Simulation summary

A neutral tellurium monovacancy (VTe) in cubic ordered PbTe0.25Se0.75 (Pm-3m, No. 221) (32-atom supercell, referenced to the pure elements) was studied in DFT (PBEsol), where its E_form equals 1.58 eV.

Within MACE-MPA-0 (machine-learned potential), a neutral O vacancy in PbSb2O6 (P-31m) (27-atom cell, from the pure elements) is found to have an E_form of 3.83 eV.

Within r2SCAN+D3(BJ), triclinic AlGa5As4Sb2 (P1, No. 1) is found to have a hole conductivity effective mass (directional harmonic mean) of 0.115 mₑ.

Within DFT (r2SCAN), a substitutional sulfur impurity at the nitrogen site (SN) (5-fold site) in tetragonal Ta4N5 (I4/m, No. 87) (site fraction 1/20) is found to have a substitution energy of 2.57 eV.

Within DFT (r2SCAN), the trigonal BeCdHgSe3(11-20) surface (P3m1, No. 156) (4.1 Å thick) is found to have an electron affinity of 3.83 eV.

Within DFT (r2SCAN), rhombohedral ordered AlSb0.5P0.5 (R3m, No. 160) (remark: doubtful: it includes the strain energy of another functional's geometry) is found to have a heat of formation of -0.41 eV per atom.

Within DFT (PBE), the hexagonal PtCu(11-20) surface (P-6m2, No. 187) (5.5 Å thick) is found to have a γ_surf of 1.80 J/m^2.

Within DFT (PBE), monoclinic Mn3VIn2B4 (Cm, No. 8) is found to have an electronic density of states near the Fermi level (within about 0.4 eV) of 0.673 states/eV per atom, a spin polarization near the Fermi level of -5.95 % and a highest spin magnetic moment among all atomic sites of 1.551 Bohr magnetons.

the orthorhombic TiGeSi(110) surface (F222, No. 22) (8.4 Å thick) was studied in DFT (PBE), where its workfunction equals 3.77 eV.

An ultrathin sheet of monoclinic ordered Sn0.75Ge0.25O (P21, No. 4) (1 monolayer) was studied in rev-vdW-DF2 (remark: doubtful), where its electron affinity equals 2.97 eV.

Ca6BiSiN2 (Fm-3m) was studied in rev-vdW-DF2, where its electronic density of states near the Fermi level (within about 0.4 eV) equals 0.532 states/eV per atom.

A substitutional vanadium impurity at the zirconium site in trigonal HfZrTiN3 (P3m1, No. 156) (site fraction 1/4) was studied in DFT (PBE), where its electronic density of states near the Fermi level (within about 0.4 eV) equals 0.358 states/eV per atom, its spin polarization near the Fermi level equals 4.33 %, its total magnetic moment per cell equals 1.201 Bohr magnetons and its highest spin magnetic moment among all atomic sites equals 1.409 Bohr magnetons.

An ultrathin sheet of hexagonal HfS2 (P63/mmc, No. 194) (1 monolayer) was studied in DFT (r2SCAN), where its electron affinity equals 5.83 eV.

Experimentally, As2SeS2 (amorphous) has an optical gap of 1.79 eV (298 K, glass; edge at 15% transmission, 0.178 cm thick (absorption about 8 cm-1), optical transmission). monoclinic As2SeS2 (Cm, No. 8) was studied in rev-vdW-DF2, where its calculated bandgap energy equals 0.77 eV.

A neutral tellurium monovacancy (VTe) (site 4 of 5) in trigonal Zn6SeTe5 (P3m1, No. 156) (36-atom simulation cell) was studied in TPSS, where its calculated largest eigenvalue gap in the neighborhood of the Fermi level equals 0.887 eV and its calculated energy of the lowest unoccupied state relative to the highest occupied state equals 0.887 eV.

Within DFT-LDA, a substitutional gold impurity at the nickel site (AuNi) in tetragonal spinel NiCr2O4 (site fraction 1/4) (remark: doubtful: it includes the strain energy of another functional's geometry) is found to have a substitution energy of 2.30 eV.

orthorhombic MnFe3 (Cmmm, No. 65) was studied in DFT (PBEsol), where its electronic density of states near the Fermi level (within about 0.2 eV) equals 1.063 states/eV per atom, its mean Fermi speed equals 3.062 10⁵ m/s, its spin polarization near the Fermi level equals 42.08 %, its Hill-averaged shear modulus G_H equals 106.7 GPa, its Young's modulus E in the Hill approximation equals 278.1 GPa and its highest spin magnetic moment among all atomic sites equals 2.173 Bohr magnetons.

Within r2SCAN+D3(BJ), monoclinic ordered Ga0.2Al0.8P (Cm, No. 8) is found to have a calculated largest eigenvalue gap in the neighborhood of the Fermi level of 1.899 eV and a calculated energy of the lowest unoccupied state relative to the highest occupied state of 1.899 eV.

Within DFT (PBEsol), the (110) surface of TiAl (Pmmm) (7.1 Å film) is found to have an average nearest-neighbor distance ⟨d_NN⟩ of 2.752 Å, an extent of the slab's atomic coordinates along the surface normal of 4.794 Å and a minimum atomic pair distance r_min of 2.720 Å.

monoclinic ordered InSe0.5S0.5 (P21/m, No. 11) was studied in HSE06@PBE, where its calculated bandgap energy equals 1.31 eV.

A slab cut parallel to the (110) plane of AlAs (~14 Å thick, outermost As replaced by Sb) was studied in DFT (PBE), where its electron affinity equals 4.34 eV.

Within DFT (PBE), a substitutional indium impurity at the lead site (InPb) in rhombohedral PbSn (R-3m, No. 166) (site fraction 1/16) (remark: doubtful: the k-mesh, or the interpolation on it, may be too coarse) is found to have an electronic density of states near the Fermi level (within about 0.4 eV) of 0.639 states/eV per atom.

Within optB88-vdW, a substitutional lead impurity at the thallium site (PbTl) in hexagonal NaTlIn2C2 (P-6m2, No. 187) (site fraction 1/4) is found to have an electronic density of states near the Fermi level (within about 0.4 eV) of 0.279 states/eV per atom.

Within DFT-LDA, the trigonal SnSi5(11-20) surface (P3m1, No. 156) (film thickness: 7.9 Å, termination: H) is found to have an electron affinity of 3.72 eV.